Simulation summary

Formula; Symmetry; System; Theory; Remark; Result; lab value
GeSiSO3; P1; -; PBE; doubtful; directionally averaged hole effective mass (harmonic mean) 3.628 mₑ; -
Cd3ZnGe2Si2O12; P1; -; mBJ; -; directionally averaged hole effective mass (harmonic mean) 1.998 mₑ; -
WMoTe4; C2/m; sheet, 2 ML; rVV10; -; energy of cleavage 0.47 J/m2; -
zinc-blende CdS; F-43m; (110) surface, 12.6 Å film; PET-OMat-S (machine-learned potential); -; surface formation energy 0.35 J/m2; -
lead(II) bromide (PbBr2); P63mc; sheet, 1L; rev-vdW-DF2; -; ionization potential (IP) 7.19 eV; -
Ag2Li2Cl3Br; R3m; -; PBEsol; -; E_form -1.10 eV/atom; -
Mg4CdZnAs4; P1; -; PBEsol; -; "a 4.196 Å; unit cell dimension b 6.728 Å; cell parameter along the c axis 7.294 Å"; -
ZrTiO4; P2/c; (001) surface, 5.1 Å film; rigid-ion Morse (force field); -; surface formation energy 1.44 J/m2; -
Ga5InN6; P3m1; neutral N-site vacancy (V_N) (site 2 of 6), 36 atoms/cell; PBE; -; "computed maximum gap around the Fermi energy 0.836 eV; computed gap between the highest occupied and lowest unoccupied levels 0.000 eV"; -
AuAlO2; R-3m; -; PBEsol; -; "a 2.898 Å; cell parameter along the c axis 18.26 Å; volumetric mass density 9.600 g/cm³; mean nearest-neighbor separation 1.966 Å; shortest interatomic distance 1.922 Å"; -
TiSiO4; Cmmm; -; SCAN; -; computed electronic band gap 1.50 eV; -
moganite (SiO2); C2/c; (001) surface, 13.7 Å film; PBE0@PBE; -; ionization potential (IP) 8.50 eV; SiO2 (amorphous): ionisation energy 9.4 eV
NbMoAl10; R-3; neutral Mo-on-Nb antisite, 48-atom cell; r2SCAN; -; mean density of states in a window of roughly ±0.4 eV centred on E_F 0.201 states/eV per atom; -
SiGe; Pmma; -; r2SCAN; doubtful: it includes the strain energy of another functional's geometry; E_form 0.02 eV/atom; -
rock-salt InN; Fm-3m; (001) surface, 4.7 Å film; LDA; doubtful; work function Φ 4.54 eV; -
rock-salt potassium chloride(001) surface; Fm-3m; slab thickness = 18.7 Å; PBE0@PBE; -; computed minimum direct energy gap 7.061 eV; bulk KCl (NaCl structure, Fm-3m): band gap 8.5 eV (approximate value)